DFT results

## NaCuBeSnS4 (I-4), Ni on Cu's site
the study of a defect (r²SCAN, along one configuration coordinate) results
defect emission linewidth (FWHM) at T = 300 K: 0.27 eV
Huang–Rhys parameter S of the defect center: 6.7

## tetragonal Be5Cu4Li5NaS20SiSn4 (I-4, No. 82), point defect Ni_Cu
the study of a defect (r²SCAN, along one configuration coordinate) results
defect emission linewidth (FWHM) at T = 300 K: 0.30 eV
Huang–Rhys parameter S of the defect center: 7.0

## triclinic Ga2C4H12Te2IBr (P1, No. 1), point defect Zn_Ga
the study of a defect (r²SCAN+rVV10, along one configuration coordinate) results
defect emission linewidth (FWHM) at T = 300 K: 0.37 eV
Huang–Rhys parameter S of the defect center: 22.6

## orthorhombic Be3SSe2 (Cmc21, No. 36), point defect P_Se
the study of a defect (r²SCAN+rVV10, along one configuration coordinate) results
defect emission linewidth (FWHM) at T = 300 K: 0.44 eV
Huang–Rhys parameter S of the defect center: 7.7